According to HSE06, a neutral N vacancy (site 1 of 2) in Ti4N3 (space group I4/mmm, no. 139) (35-atom host supercell) has an electronic density of states near the Fermi level (within about 0.4 eV) of 0.441 states/eV per atom. According to r2SCAN, a neutral Al-on-In antisite (site 2 of 2) in In6AlSb7 (space group R3) (42-atom cell, from the pure elements) has a defect formation energy of 0.00 eV. At the r2SCAN level, a Ga substitutional on Cd (site 2 of 2) in CdHgZnTe3 (space group P3m1, no. 156) (substitution level 1/8) shows a cell length a of 4.534 Å, a cell parameter along the c axis of 22.27 Å, an average distance from the impurity site to the 4 nearest atoms of 2.754 Å and an atomic volume change ΔΩ/Ω0 of 0.027 %. At the HSE06 level, the (11-20) facet of MnMoP2 (space group P63/mmc, no. 194) (slab thickness = 6.4 Å) (remark: doubtful) shows a work function φ of 4.74 eV. At the MS1 level, ordered Cd0.8Hg0.2Se0.2Te0.8 (space group Imm2, no. 44) shows a volume per atom of 33.8 Å³ per atom. According to LDA, a film, in (110) orientation, of MnFe2PdNi2 (~7 Å thick, indexed on the ordered crystal's axes) has a total magnetic moment per atom of 1.83 Bohr magnetons per atom. According to r2SCAN, Fe7InN2 (space group Fm-3m) has an electronic density of states near the Fermi level (within about 0.4 eV) of 0.663 states/eV per atom, a spin polarisation near the Fermi level of -74.06 % and a largest local spin magnetic moment μ_spin of 3.172 μB. At the r2SCAN level, Zr3TiSe4 (space group Fdd2) shows a calculated band-gap energy of 0.00 eV. According to HSE06, the (001) facet of Mn5Ga6 (space group Immm, no. 71) (slab thickness = 11.8 Å) has a total magnetic moment per atom of 1.75 Bohr magnetons per atom. At the r2SCAN level, an As substitutional on O (1-fold site) in macedonite (PbTiO3) (substitution level 1/18) shows a d_avg (doped site to nearest atom) of 2.388 Å. According to optB86b-vdW, NiSiP2 (space group P-4m2, no. 115) has an electronic density of states near the Fermi level (within about 0.4 eV) of 0.413 states/eV per atom. According to r2SCAN, CaMgPH (space group P4/nmm, no. 129) has a volume per atom of 17.5 Å³ per atom. According to r2SCAN, CaLaCuSe2Te (space group Cmcm, no. 63) has a cell length a of 4.166 Å, a lattice constant b of 13.66 Å and a cell parameter along the c axis of 11.77 Å. At the r2SCAN level, a neutral Si vacancy (site 4 of 5) in ordered Ge1.5Si2.5C3 (space group Cm, no. 8) (42-atom host supercell) shows a largest displacement of a host atom of 0.590 Å. At the LDA level, Pd substituting for Ge in A15 Mo3Ge (space group Pm-3n) (1 in 8) shows an electronic density of states near the Fermi level (within about 0.4 eV) of 0.516 states/eV per atom. At the PBEsol level, BaMn2Al9 (space group P6/mmm, no. 191) shows a C13 of 42.65 GPa, a C33 of 113.4 GPa, a C44 of 67.01 GPa, a largest local spin magnetic moment μ_spin of 1.356 μB and an isotropic Poisson ratio (VRH) of 0.227. At the LDA level, a neutral Zn-on-Ag antisite defect in Zr4AgZn (space group P4/mmm, no. 123) (24-atom supercell, referenced to the pure elements) (remark: doubtful: it includes the strain energy of another functional's geometry) shows a defect formation energy of 0.13 eV. According to PBEsol, the (10-10) facet of Ti3Co2Al3 (space group P-62m, no. 189) (slab thickness = 17.4 Å) has a work function φ of 4.07 eV. At the HSE06 level, La2YSb3O8I2 (space group I4mm, no. 107) shows a formation energy from the elements of -2.32 eV per atom. According to PBEsol, the (010) surface of SrSn2Te3 (space group C2/m) (20.5 Å film) has a surface energy σ of 0.49 J m⁻². At the LDA level, ordered Mg0.4Cd0.6Se0.2Te0.8 (space group R3m, no. 160) shows a directionally averaged hole effective mass (harmonic mean) of 0.229 m0. According to HSE06, the (100) facet of Ag2HgSiSe4 (space group I-42m, no. 121) (slab thickness = 5.8 Å) has a surface energy σ of 0.34 J m⁻². According to r2SCAN, the (101) facet of Rb2TeO2F4 (space group I4/m, no. 87) (slab thickness = 10.2 Å) has a calculated Eg^dir of 4.175 eV. According to r2SCAN, Sr2Cu2HfSe5 (space group C2/m, no. 12) has a calculated largest spacing between adjacent energy levels near the Fermi level of 0.277 eV and a calculated electronic gap between occupied and empty levels of 0.277 eV.